{"formula": "Zr5Si3B", "sg": "P63/mcm", "xc": "DFT-r2SCAN", "electronic DOS at the Fermi energy [per eV per atom]": 0.61}